Calculated properties

Calculations on a C atom (bonded to H, 2 C and Ru; one of 4 alike) of intact adsorbed tricarbonyl(1,3-cyclohexadiene)ruthenium on clean (0001) surface of ruthenium (coverage 0.99 × 10¹⁴ cm⁻²) with r²SCAN on r²SCAN+rVV10 geometries (remark: at best metastable, as a reacted form is lower) yield a Bader charge on C in the ground state of -0.10 e and a peak-to-peak variation of the initial-state carbon 1s shift among like atoms of 0.33 eV.
Calculations on the (Ge_Si + C_Si) complex in β-Si3N4 (charge -2, atom: C with 3 N at 1.48 to 1.51 Å and 1 Si at 1.94 Å, part of the defect) with r2SCAN meta-GGA yield a ground-state Bader charge of C of 0.53 e.
With r²SCAN on r²SCAN+rVV10 geometries, we obtain for a C atom (in C2H6N; bonded to 3 H and N; C-N 1.45 Å) of reacted SiMe2(NMe2)2 (split into C4H12NSi (on Hf and O) and C2H6N (on Hf)) on clean monoclinic HfO2(-111) slab (coverage 0.76 × 10¹⁴ cm⁻²) (remark: other products may be lower) a Bader charge on C in the ground state of 0.41 e, an atoms-in-molecules (AIM) charge on C with the core vacancy present and its charge counted of -0.76 e and a screening electrons gained by the adsorbate with the core hole (Bader count, which overstates charge transfer) of 0.19.
Calculations on a C atom (bonded to 3 H and C; one of 2 alike) of intact adsorbed 3-hexyne on Mo(110)-(2×1) with 0.5 ML of O in threefold hollow sites (coverage 0.89 × 10¹⁴ cm⁻²) with r²SCAN on r²SCAN+rVV10 geometries (remark: a bond of the surface opens) yield a Bader charge on C in the ground state of 0.01 e, an atoms-in-molecules (AIM) charge on C with the core vacancy present and its charge counted of -1.08 e, a screening electrons gained by the adsorbate with the core hole (Bader count, which overstates charge transfer) of 0.47 and a peak-to-peak variation of the initial-state carbon 1s shift among like atoms of 0.09 eV.
With r2SCAN meta-GGA, we obtain for the (F_C + B_Si) complex in 4H-SiC (4H host, defect charge 0, C site (C–Si 4 × 1.89 Å) and Si site (Si–C 4 × 1.89–1.90 Å)) a mean Bader charge per atom for 2 C atoms lying 3.2 Å from the defect center of -2.66 e, a Bader charge of one Si atom 3.3 Å from the defect center of 2.71 e, a mean Bader charge per atom for 2 Si atoms lying 3.5 Å from the defect center of 2.72 e, a mean Bader charge per atom for 2 Si atoms lying 3.7 Å from the defect center of 2.72 e, a Bader charge of one C atom 4.0 Å from the defect center of -2.74 e and a Bader charge of one C atom 5.3 Å from the defect center of -2.73 e.
Calculations on a C atom (bonded to 2 H and 2 C; C-C 1.52 Å) of gaseous butanal (single molecule in vacuum) with r²SCAN on r²SCAN+rVV10 geometries yield a Bader charge on C in the ground state of 0.07 e and an atoms-in-molecules (AIM) charge on C with the core vacancy present and its charge counted of -1.10 e.
With r²SCAN on r²SCAN+rVV10 geometries, we obtain for a C atom (in a molecule with no bond to the surface; bonded to 3 H and C; one of 2 alike) of intact adsorbed acetone on α-cristobalite SiO2(101) slab with single (Q3) silanols at a coverage of 4.9 nm⁻² (coverage 0.61 × 10¹⁴ cm⁻²) a Bader charge on C in the ground state of -0.05 e, an atoms-in-molecules (AIM) charge on C with the core vacancy present and its charge counted of -1.15 e and a screening electrons gained by the adsorbate with the core hole (Bader count, which overstates charge transfer) of 0.07.
With r²SCAN on r²SCAN+rVV10 geometries, we obtain for a C atom (bonded to 3 H and C; one of 3 alike) of gaseous triethoxyphosphine (P(OEt)3) (single molecule in vacuum) a Bader charge on C in the ground state of 0.03 e, an atoms-in-molecules (AIM) charge on C with the core vacancy present and its charge counted of -1.12 e and a peak-to-peak variation of the initial-state carbon 1s shift among like atoms of 0.07 eV.
With r²SCAN on r²SCAN+rVV10 geometries, we obtain for a C atom (bonded to 2 H, C and S) of intact adsorbed EtSH on clean Ge(100)-p(2×2) with buckled dimers (coverage 0.78 × 10¹⁴ cm⁻²) a Bader charge on C in the ground state of -0.12 e.
Calculations on a C atom (bonded to H, O and 2 C) of gaseous isopropanol (iPrOH) (single molecule in vacuum) with r²SCAN on r²SCAN+rVV10 geometries yield a Bader charge on C in the ground state of 0.55 e and an atoms-in-molecules (AIM) charge on C with the core vacancy present and its charge counted of -0.59 e.
Calculations on a C atom (in C4H12N2Si; bonded to 3 H and N; one of 4 alike) of reacted SiH2(NMe2)2 (split into C4H12N2Si (on Rh) and 2 × H (on Rh)) on clean (111) surface of rhodium (coverage 1.01 × 10¹⁴ cm⁻²) with r²SCAN on r²SCAN+rVV10 geometries (remark: other products may be lower; the hole is probably overscreened in this small cell; a charge-transfer final state, so the main line may lie higher) yield an atoms-in-molecules (AIM) charge on C with the core vacancy present and its charge counted of -0.74 e and a screening electrons gained by the adsorbate with the core hole (Bader count, which overstates charge transfer) of 0.66.
With r²SCAN on r²SCAN+rVV10 geometries, we obtain for a C atom (in C12H33HfN4; bonded to 2 H, N and C; C-N 1.48 Å, C-C 1.51 Å) of reacted Hf(NEtMe)4 (turned into C12H33HfN4 (with H from the slab, on O)) on Si(100)-(2×1), with one OH and one H on each dimer, and every OH on the same side of the row (coverage 0.42 per nm²) (remark: other products may be lower) a Bader charge on C in the ground state of 0.32 e, an atoms-in-molecules (AIM) charge on C with the core vacancy present and its charge counted of -0.78 e and a screening electrons gained by the adsorbate with the core hole (Bader count, which overstates charge transfer) of 0.08.
With r²SCAN on r²SCAN+rVV10 geometries, we obtain for a C atom (bonded to 2 H and 2 C; one of 4 alike) of intact adsorbed HexSH on clean TiN(100) surface (coverage 0.86 × 10¹⁴ cm⁻²) a Bader charge on C in the ground state of 0.10 e and a peak-to-peak variation of the initial-state carbon 1s shift among like atoms of 0.52 eV.
With r²SCAN on r²SCAN+rVV10 geometries, we obtain for a C atom (in C6H16HfN2; bonded to 2 H, N and C; C-N 1.45 Å, C-C 1.52 Å) of the adsorbed product of the step O-H* + O-Hf(NEtMe)3* → (O)2Hf(NEtMe)2* + HNEtMe (earlier: Hf(NEtMe)4 binds at O-H and loses NEtMe as HNEtMe) on hydroxylated α-Al2O3(0001) surface with 15.3 bridging OH groups per nm² (coverage 0.73 × 10¹⁴ cm⁻²) (remark: the product may have lower forms) a Bader charge on C in the ground state of 0.41 e, an atoms-in-molecules (AIM) charge on C with the core vacancy present and its charge counted of -0.72 e and a screening electrons gained by the adsorbate with the core hole (Bader count, which overstates charge transfer) of 0.14.
Calculations on a C atom (bonded to O and 2 C, and to Ir of the surface; C-O 1.39 Å, C-C 1.49 to 1.53 Å, C-surface Ir 2.15 Å) of intact adsorbed hexafluoroacetylacetone (enol) on clean (111) surface of iridium (coverage 0.98 × 10¹⁴ cm⁻²) with r²SCAN on r²SCAN+rVV10 geometries yield a Bader charge on C in the ground state of 0.54 e, an atoms-in-molecules (AIM) charge on C with the core vacancy present and its charge counted of -0.45 e and a screening electrons gained by the adsorbate with the core hole (Bader count, which overstates charge transfer) of 0.87.
Calculations on a C atom (bonded to H, 2 N and Y; one of 3 alike) of gaseous tris(N,N'-diisopropylformamidinato)yttrium (Y(iPr-fmd)3) (isolated molecule) with r²SCAN on r²SCAN+rVV10 geometries yield a Bader charge on C in the ground state of 1.24 e and an atoms-in-molecules (AIM) charge on C with the core vacancy present and its charge counted of -0.20 e.
With r²SCAN on r²SCAN+rVV10 geometries, we obtain for a C atom (in C6H18N3Si; bonded to 3 H and N; one of 6 alike) of reacted SiH(NMe2)3 (split into C6H18N3Si (on Ru) and H (on Ru)) on clean RuAl(110) surface (coverage 1.00 × 10¹⁴ cm⁻²) (remark: other products may be lower) a Bader charge on C in the ground state of 0.39 e and a peak-to-peak variation of the initial-state carbon 1s shift among like atoms of 0.63 eV.
Calculations on a C atom (bonded to 3 H and Si; one of 3 alike) of intact adsorbed SiHMe3 on clean (111) surface of copper (coverage 1.14 × 10¹⁴ cm⁻²) with r²SCAN on r²SCAN+rVV10 geometries yield a Bader charge on C in the ground state of -0.74 e.
With r²SCAN on r²SCAN+rVV10 geometries, we obtain for a C atom (in C2H5S; bonded to 2 H, C and S) of the adsorbed product of the step OH* + EtSH → SEt* + H2O on (0001)-oriented hexagonal La2O3 with a hydroxylated surface carrying 10.0 OH sites per nm² (coverage 0.83 × 10¹⁴ cm⁻²) (remark: one of several forms of this termination; the surface is metastable, as it has a lower form; the product may have lower forms) a Bader charge on C in the ground state of -0.01 e.
Calculations on a C atom (bonded to H and 2 C; one of 3 alike) of gaseous tris(acetylacetonato)rhodium (Rh(acac)3) (single molecule in vacuum) with r²SCAN on r²SCAN+rVV10 geometries yield a Bader charge on C in the ground state of 0.04 e and an atoms-in-molecules (AIM) charge on C with the core vacancy present and its charge counted of -1.26 e.
Calculations on a C atom (bonded to O and S, and to 2 Ni of the surface) of intact adsorbed COS on clean NiAl(110) surface (coverage 1.08 × 10¹⁴ cm⁻²) with r²SCAN on r²SCAN+rVV10 geometries (remark: at best metastable, as a reacted form is lower) yield a Bader charge on C in the ground state of 0.33 e, an atoms-in-molecules (AIM) charge on C with the core vacancy present and its charge counted of -0.45 e and a screening electrons gained by the adsorbate with the core hole (Bader count, which overstates charge transfer) of 1.04.
With r²SCAN on r²SCAN+rVV10 geometries, we obtain for a C atom (in C5H16NSi, which has no bond to the surface; bonded to 3 H and Si; C-Si 1.85 Å; one of 2 alike) of reacted SiMe3(NMe2) (turned into C5H16NSi (with H from the slab, with no bond to the surface)) on (001)-oriented anatase TiO2 after surface hydroxylation (4.7 × 10¹⁴ terminal OH groups/cm²) (coverage 0.78 × 10¹⁴ cm⁻²) (remark: the real surface's full reconstruction is left out; other products may be lower) a Bader charge on C in the ground state of -0.86 e, an atoms-in-molecules (AIM) charge on C with the core vacancy present and its charge counted of -1.45 e, a screening electrons gained by the adsorbate with the core hole (Bader count, which overstates charge transfer) of 0.05 and a peak-to-peak variation of the initial-state carbon 1s shift among like atoms of 0.06 eV.
With r²SCAN on r²SCAN+rVV10 geometries, we obtain for a C atom (in C4F6; bonded to F and 2 C; one of 2 alike) of reacted octafluorocyclobutane (split into C4F6 (on Ta) and 2 × F (on Ta)) on clean, distorted cubic TaN(100) surface (coverage 0.65 × 10¹⁴ cm⁻²) (remark: the thin slab distorts; the surface is metastable, as it has a lower form; other products may be lower) a Bader charge on C in the ground state of 0.75 e, an atoms-in-molecules (AIM) charge on C with the core vacancy present and its charge counted of -0.33 e and a screening electrons gained by the adsorbate with the core hole (Bader count, which overstates charge transfer) of 0.99.
Calculations on a C atom (in C5O5W; bonded to O and W, and to 3 Co of the surface) of reacted W(CO)6 (split into C5O5W (on Co) and CO (on Co)) on clean (0001) surface of cobalt (coverage 1.19 × 10¹⁴ cm⁻²) with r²SCAN on r²SCAN+rVV10 geometries (remark: other products may be lower) yield a Bader charge on C in the ground state of 0.38 e, an atoms-in-molecules (AIM) charge on C with the core vacancy present and its charge counted of -0.29 e, a local spin magnetic moment on C in the ground state of -0.06 μB, a local spin moment of C in the presence of the core hole of -0.12 μB and a screening electrons gained by the adsorbate with the core hole (Bader count, which overstates charge transfer) of 1.09.
Calculations on a C atom (bonded to 3 H and N; one of 4 alike) of intact adsorbed Hf(NEtMe)4 on clean monoclinic ZrO2(-111) slab (coverage 0.75 × 10¹⁴ cm⁻²) with r²SCAN on r²SCAN+rVV10 geometries yield a Bader charge on C in the ground state of 0.35 e, an atoms-in-molecules (AIM) charge on C with the core vacancy present and its charge counted of -0.78 e, a screening electrons gained by the adsorbate with the core hole (Bader count, which overstates charge transfer) of 0.15 and a peak-to-peak variation of the initial-state carbon 1s shift among like atoms of 0.15 eV.
With r²SCAN on r²SCAN+rVV10 geometries, we obtain for a C atom (bonded to 3 H and C) of intact adsorbed EtOH on clean Si-Co-Si trilayer-terminated CoSi2(111) (coverage 0.91 × 10¹⁴ cm⁻²) a Bader charge on C in the ground state of 0.03 e.
With r2SCAN meta-GGA, we obtain for one additional C atom incorporated in an amorphous TaN matrix (in one cell, at the highest saddle of the easiest endless path, with nearby atoms N 1.37, Ta 2.04, Ta 2.26, Ta 2.27 Å away) (remark: a learned potential made the glass) an AIM charge of C of -0.39 e, an approximate partial volume of C of 7.6 Å³ and a displacement of the most displaced host atom (Ta) of 0.33 angstrom.
Calculations on a C atom (in C9H17N2Zr; bonded to 3 H and N; one of 4 alike) of reacted ZrCp(NMe2)3 (split into C9H17N2Zr (on O and Zn) and C2H6N (on Ga)) on bare a-InGaZnO4 (coverage 0.86 × 10¹⁴ cm⁻²) with r²SCAN on r²SCAN+rVV10 geometries (remark: one small patch, and a learned potential made the glass; other products may be lower) yield a Bader charge on C in the ground state of 0.23 e, an atoms-in-molecules (AIM) charge on C with the core vacancy present and its charge counted of -0.81 e, a screening electrons gained by the adsorbate with the core hole (Bader count, which overstates charge transfer) of 0.16 and a peak-to-peak variation of the initial-state carbon 1s shift among like atoms of 0.29 eV.
Calculations on a C atom (bonded to 3 H and C; one of 4 alike) of gaseous bis(acetylacetonato)platinum (Pt(acac)2) (single molecule in vacuum) with r²SCAN on r²SCAN+rVV10 geometries yield a Bader charge on C in the ground state of -0.04 e and an atoms-in-molecules (AIM) charge on C with the core vacancy present and its charge counted of -1.12 e.
Calculations on a C atom (in C2H6Ga; bonded to 3 H and Ga; one of 2 alike) of the adsorbed product of the step O-H* + GaMe3 → O-GaMe2* + CH4 on hydroxyl-terminated wurtzite ZnO(0001) with bridging OH at a surface density of 5.6 nm⁻² (coverage 0.92 × 10¹⁴ cm⁻²) with r²SCAN on r²SCAN+rVV10 geometries (remark: the slab has an unscreened polarization field; the product may have lower forms) yield a Bader charge on C in the ground state of -0.38 e, an atoms-in-molecules (AIM) charge on C with the core vacancy present and its charge counted of -1.19 e, a screening electrons gained by the adsorbate with the core hole (Bader count, which overstates charge transfer) of 0.15 and a peak-to-peak variation of the initial-state carbon 1s shift among like atoms of 0.15 eV.
Calculations on a C atom (in CO; bonded to O, and to Ni of the surface) of reacted Mo(CO)6 (split into C5MoO5 (on Ni and Si) and CO (on Ni)) on bare NiSi(010), in the setting Pnma, whose b is the shortest axis (coverage 0.89 per nm²) with r²SCAN on r²SCAN+rVV10 geometries (remark: the thin slab distorts; the surface is metastable, as it has a lower form; other products may be lower) yield a Bader charge on C in the ground state of 0.97 e, an atoms-in-molecules (AIM) charge on C with the core vacancy present and its charge counted of 0.34 e and a screening electrons gained by the adsorbate with the core hole (Bader count, which overstates charge transfer) of 1.08.
Calculations on a C atom (bonded to 3 H and C; C-C 1.52 Å; one of 6 alike) of gaseous (tert-butylimido)tris(diethylamido)tantalum (Ta(NtBu)(NEt2)3) (single molecule in vacuum) with r²SCAN on r²SCAN+rVV10 geometries yield a Bader charge on C in the ground state of 0.01 e, an atoms-in-molecules (AIM) charge on C with the core vacancy present and its charge counted of -1.09 e and a peak-to-peak variation of the initial-state carbon 1s shift among like atoms of 0.33 eV.